{"formula": "Sc2Mn2O7", "sg": "Fd-3m", "xc": "r2SCAN+rVV10", "highest spin moment of any atom [Bohr magnetons]": 2.664}
{"formula": "In2La3", "sg": "Immm, orthorhombic", "xc": "rMS-RPBEl", "D(E) averaged from about 0.4 eV below to about 0.4 eV above EF [states/eV per atom]": 0.870}
{"formula": "Nb2Mn3Ir", "sg": "P63/mmc", "case": "neutral Ir-on-Mn antisite, 36-atom cell, from the pure elements", "xc": "MACE-MPA-0+D3(BJ) (machine-learned potential)", "defect formation enthalpy ΔHf [eV]": -0.31}
{"formula": "ordered GeS0.5Te0.5", "sg": "Pmc21, orthorhombic", "case": "Ga(Ge) (next to 1 S), 1/16 substitution", "xc": "HSE06", "remark": "doubtful: it includes the strain energy of another functional's geometry", "energy of substitution [eV]": 0.02}
{"formula": "Sn2NbTaS4Se4", "sg": "P-1, triclinic", "xc": "vdW-DF2", "remark": "doubtful: it includes the strain energy of another functional's geometry", "formation energy per atom [eV atom⁻¹]": -0.67}
{"formula": "BiIn", "case": "(010)-oriented slab, thickness ≈ 8 Å, indices referred to the ordered cell, Ga substituted for the outermost In", "xc": "PBEsol", "average nearest-neighbour interatomic distance [Å]": 3.071, "thickness between the outermost atoms [Å]": 5.357, "distance from a substituted site to the nearest host atom in the film [Å]": 3.030}
{"formula": "Sb4S2SeTe3", "sg": "Cm, monoclinic", "xc": "r2SCAN+D3(BJ)", "cell volume per atom [Å³ per atom]": 29.0}
{"formula": "Mg3ZnSn2O8", "sg": "Imm2", "case": "neutral Sn vacancy, 28-atom cell", "xc": "HSE06", "total magnetization of the cell [Bohr magnetons]": 4, "highest spin moment of any atom [Bohr magnetons]": 0.824}
{"formula": "RhZrAs", "sg": "Pnma, orthorhombic", "xc": "LAK", "remark": "doubtful: it includes the strain energy of another functional's geometry", "formation energy per atom [eV atom⁻¹]": -1.10}
{"formula": "Hg4CdS2Se3(100) slab", "sg": "I-4m2, tetragonal", "case": "8.5 Å thick", "xc": "HSE06", "computed electronic band gap [eV]": 1.45}
{"formula": "SnSi4C3Ge2", "sg": "P3m1, trigonal", "case": "P(C) (next to 1 Si), 1/9 substitution", "xc": "PBEsol", "D(E) averaged from about 0.4 eV below to about 0.4 eV above EF [states/eV per atom]": 0.223}
{"formula": "SnCu2Au2Sb", "sg": "I4mm, tetragonal", "xc": "HSE06", "computed electronic band gap [eV]": 0.00}
{"formula": "Y3Fe2Co6Ni", "sg": "C2/m", "case": "neutral Y-on-Co antisite, 36-atom cell, from the pure elements", "xc": "SevenNet-0 (machine-learned potential)", "defect formation enthalpy ΔHf [eV]": 1.92}
{"formula": "Ti2CoNiSi2", "sg": "Pmc21", "case": "(010) surface, 6.9 Å film", "xc": "PBEsol", "specific surface energy [J/m^2]": 2.82}
{"formula": "RbBeI3", "sg": "C2/m", "xc": "MS1", "effective mass of electrons [m_0]": 0.35}
{"formula": "BiYO2I2", "sg": "P4mm, tetragonal", "case": "two-dimensional (2D) nanosheet, number of layers: 1", "xc": "BEEF-vdW", "remark": "doubtful", "ionization potential (IP) [eV]": 6.50}
{"formula": "Ni3Rh", "sg": "Pmmn, orthorhombic", "xc": "HSE06", "D(E) averaged from about 0.2 eV below to about 0.2 eV above EF [states/eV per atom]": 0.379, "DOS spin polarization near EF [%]": -41.11, "highest spin moment of any atom [Bohr magnetons]": 1.091}
{"formula": "Cu2ZnSiSSe3", "sg": "Cm", "case": "(010) surface, 3.8 Å film", "xc": "HSE06", "E_vac − E_CBM [eV]": 3.16}
{"formula": "Al2Ni(100) slab", "sg": "C2/m, monoclinic", "case": "6.4 Å thick", "xc": "r2SCAN", "average nearest-neighbour interatomic distance [Å]": 2.534, "height difference between the highest and lowest nuclei in the film [Å]": 4.720, "shortest interatomic distance d_min [Å]": 2.467}
{"formula": "Ca2RhGeSn", "sg": "C2/m", "xc": "PBEsol", "remark": "without LO-TO splitting", "highest optical phonon frequency at Γ [cm-1]": 236}
{"formula": "Mg2PbF6", "sg": "P-31m", "case": "(11-20) surface, 10.6 Å film", "xc": "LDA", "E_vac − E_CBM [eV]": 2.74}
{"formula": "B20 NiSi", "case": "Cd(Si), 1/16 substitution", "xc": "r2SCAN+SOC", "remark": "doubtful: it includes the strain energy of another functional's geometry", "energy of substitution [eV]": 0.42}
{"formula": "Sc3Y5As8", "sg": "R-3m, rhombohedral", "xc": "PET-OMAD-S (machine-learned potential)", "formation energy per atom [eV atom⁻¹]": -1.51}
{"formula": "TlYSSe", "sg": "P63mc, hexagonal", "xc": "SevenNet-0 (machine-learned potential)", "formation energy per atom [eV atom⁻¹]": -1.46}
{"formula": "BeSe2", "sg": "Pa-3, cubic", "xc": "HSE06", "ρ [g/cm^3]": 5.417, "average nearest-neighbour interatomic distance [Å]": 2.384, "unit cell dimension a [Å]": 5.894, "mean shortest distance from Se to any other atom [Å]": 2.345}
{"formula": "CaCs2Cl2I2(100) slab", "sg": "I4/mmm, tetragonal", "case": "10.8 Å thick", "xc": "HSE03", "remark": "doubtful: it includes the strain energy of another functional's geometry", "specific surface energy [J/m^2]": 0.17}
{"formula": "β-Ga2O3", "case": "Hf(Ga) (6-fold site), 1/12 substitution", "xc": "LDA", "computed largest spacing between adjacent energy levels near the Fermi level [eV]": 2.208, "computed gap between the highest occupied and lowest unoccupied levels [eV]": 0.000, "experiment": "undoped Ga2O3 (C2/m): band gap = 4.8 eV (approximate)"}
{"formula": "YGeS(100) slab", "sg": "I4/mmm, tetragonal", "case": "3.7 Å thick", "xc": "rev-vdW-DF2", "D(E) averaged from about 0.2 eV below to about 0.2 eV above EF [states/eV per atom]": 0.719}
{"formula": "TaCa3N3(001) slab", "sg": "Cmcm, orthorhombic", "case": "12.7 Å thick", "xc": "r2SCAN", "E_vac − E_CBM [eV]": 2.80}
{"formula": "TaPd6Al", "sg": "P4/mmm", "xc": "r2SCAN+SOC", "D(E) averaged from about 0.4 eV below to about 0.4 eV above EF [states/eV per atom]": 0.207}
{"formula": "AlZn2Te4", "sg": "P-42m, tetragonal", "case": "Mn(Zn), 1/8 substitution", "xc": "optB86b-vdW", "D(E) averaged from about 0.4 eV below to about 0.4 eV above EF [states/eV per atom]": 0.505, "DOS spin polarization near EF [%]": 16.33, "total magnetization of the cell [Bohr magnetons]": 2.574, "highest spin moment of any atom [Bohr magnetons]": 3.693}
{"formula": "Sr3Zr2PbO9", "sg": "P-3m1", "xc": "SCAN", "cell volume per atom [Å³ per atom]": 14.6}